{"formula": "Sr₂AlSbO₅", "sg": "P4/nmm", "xc": "DFT (r2SCAN)", "density [g/cm³]": 4.62, "energy above competing phases [meV/atom]": 126, "cohesive energy [eV/atom]": 5.32}
{"formula": "Ti₂AuZnSb₃", "sg": "Aem2", "xc": "r2SCAN+rVV10", "density [g/cm³]": 8.56, "energy above competing phases [meV/atom]": 53, "cohesive energy [eV/atom]": 3.76, "states at Fermi level [per eV per atom]": 0.18}
{"formula": "V₂Os₂H₃", "sg": "Pbam", "xc": "DFT (r2SCAN)", "density [g/cm³]": 13.50, "energy above competing phases [meV/atom]": 104, "cohesive energy [eV/atom]": 4.78, "states at Fermi level [per eV per atom]": 0.50}
{"formula": "Cu₂ZrO₃", "sg": "P1̄", "xc": "DFT (r2SCAN)", "density [g/cm³]": 5.54, "energy above competing phases [meV/atom]": 61, "cohesive energy [eV/atom]": 5.73}
{"formula": "RuGaSb2", "sg": "Cmce", "case": "no spin", "xc": "r2SCAN+rVV10", "density [g/cm³]": 8.11, "cohesive energy [eV/atom]": 3.94, "states at Fermi level [per eV per atom]": 0.475}
{"formula": "K₃Cu₂F₉", "sg": "R3̄c", "xc": "DFT (r2SCAN)", "density [g/cm³]": 3.51, "energy above competing phases [meV/atom]": 18, "cohesive energy [eV/atom]": 3.64}
{"formula": "LaNiInRuO₆", "sg": "P2/c", "xc": "r2SCAN+U", "density [g/cm³]": 7.20, "energy above competing phases [meV/atom]": 51}
{"formula": "SnAs₂Te₄", "sg": "R3̄m", "xc": "r2SCAN+rVV10", "density [g/cm³]": 6.35, "energy above competing phases [meV/atom]": 30, "cohesive energy [eV/atom]": 2.86}
{"formula": "Ag₂ScRuO₅", "sg": "P1", "xc": "DFT (r2SCAN)", "density [g/cm³]": 5.97, "energy above competing phases [meV/atom]": 35, "cohesive energy [eV/atom]": 4.88, "states at Fermi level [per eV per atom]": 0.23}
{"formula": "Ga₂CrO₅", "sg": "P2/m", "xc": "r2SCAN+U", "density [g/cm³]": 5.31, "energy above competing phases [meV/atom]": 33, "states at Fermi level [per eV per atom]": 0.13}
{"formula": "SrCl2", "sg": "Pnnm", "xc": "DFT (r2SCAN)", "density [g/cm³]": 2.67, "cohesive energy [eV/atom]": 4.27, "experimental value": "SrCl2 (Fm-3m): density = 3.094 g/cm³, cohesive energy = 4.23 eV per atom (heats of formation)"}
{"formula": "Cs5BiH2", "sg": "Cmmm", "xc": "r2SCAN+rVV10", "density [g/cm³]": 4.38, "energy above competing phases [meV/atom]": 11, "cohesive energy [eV/atom]": 1.80}